| compound | symmetry | system | method | remark | result |
|---|---|---|---|---|---|
| TS1 for Si–O cleavage by HF in the SiO₂ cluster model SiF₃-OSi(OSiH₃)₃ in aqueous solution | - | 3 further explicit waters, etchant at 1 mol/L, associative path; at this point: Si-F forms and H transfer | ωB97M-V/SMD//B3LYP-D4 | - | bond order (Wiberg) of the Si–O linkage to the departing fragment 0.76; IAO-derived charge of the silicon center 2.11 e; IAO atomic charge on the departing O atom -1.00 e; Si-F WBO (bond being formed) 0.14 |
| neutral Nb atom interacting with a neutral Rh atom in vacuum | - | lowest electronic state found, relative to the separate atoms | scalar-relativistic Hartree-Fock | not checked against measurements | interaction energy at a separation of 1.3 Å 41.86 eV; interaction energy at a separation of 1.4 Å 25.15 eV; interaction energy at a separation of 1.5 Å 14.81 eV; interaction energy at a separation of 1.6 Å 8.693 eV; interaction energy at a separation of 1.8 Å 3.304 eV; interaction energy at a separation of 2 Å 1.827 eV |
| bare m-WO₃(001) with adsorbed MoCl₅ | - | coverage 0.92 per nm², intact | r2SCAN+rVV10 | - | net charge of the adsorbed species by Bader partitioning 0.04 e; change in vacuum level on adsorption 0.14 eV; modulus of the adsorbate's Hirshfeld-projected spin magnetic moment 0.94 Bohr magnetons |
| rutile stannic oxide | P4₂/mnm, No. 136 | Mg substituting for Sn, charge -1, spin 1/2, about Cs symmetry, nucleus: Sn with 6 O at 2.01 to 2.08 Å, 4.66 Å from the atom with the most spin | PBEsol on HSE06 geometries | the isotropic part lacks core polarization | ¹¹⁹Sn isotropic hyperfine parameter 37.6 MHz; axial hyperfine parameter b(¹¹⁹Sn) in A∥ = a + 2b 0.47 MHz |